First-principles data

compound, case, functional, remark, solution energy with respect to elemental bulk Bi [eV], insertion energy relative to an isolated Bi atom [eV]
"added Bi atom in organosilicate glass (SiCOH), methyl-to-silicon ratio 2:3", "charge state 0, averaged over the lowest-energy site in each cell", r2SCAN meta-GGA, not checked against measurements; the glass is a bond-switching model, 2.29, 0.01